Computed values

Crystal, System, Theory, Remark, ΔE_seg of the lowest-energy segregation site vs. the most stable bulk Rh site (negative = favourable) [eV]
Ru-doped Σ9 (221)[1-10] symmetric tilt grain boundary in fcc Rh, 1.15 at/nm² of solute, PBEsol, the same calculation in r2SCAN missed its lab check, -0.05